Simulation summary

With optB88-vdW, we obtain for GaScN2 (P3m1) a CBM effective mass of 0.20 mₑ.
Calculations on Ni₅Pt (P2/m, #10) with DFT-r2SCAN yield a magnetic moment per atom of 0.70 μ_B/atom.